Computed values

Compound; Space group; Case; Method; Energy relative to the unstrained structure [meV per atom]; Mean in-plane stress σ_∥ (positive = tensile) [GPa]
InScYN3; I4mm, #107; under biaxial strain of -1% in the (100) plane; PBEsol; 3.059; -3.872